Crystal	System	Method	Remark	Energy of the pre-reaction complex relative to the gas-phase molecule and the bare glass [eV]
Si₂₇C₁₈O₄₅H₅₄ model of organosilicate glass (SiCOH) with a methyl-to-silicon ratio of 2:3	reaction Si-O + H2 → Si-H + H-O of one molecule with one Si-O bond, one bond chosen as representative, 1.64 Å long, coordination 3 O + 1 C at the attacked Si and 2 Si at the leaving O, angle at that O 134°	PBE0-D3(BJ) on r2SCAN+rVV10 geometries	not checked against measurements; the glass is a bond-switching model	-0.11
hydrogenated amorphous silicon carbon nitride (SiCN:H) with 39 at.% H (model composition Si₃₆N₂₂C₂₈H₅₄)	reaction Si-H + H2S → Si-SH + H2 of one molecule with one Si-H bond, at one 1.49 Å bond picked as typical, with the attacked Si bonded to H at 1.49, N at 1.74, N at 1.75 and C at 1.88 Å, and the leaving H to 1 Si	rev-vdW-DF2 on r2SCAN+rVV10 geometries	not checked against measurements; the glass is a bond-switching model	-0.20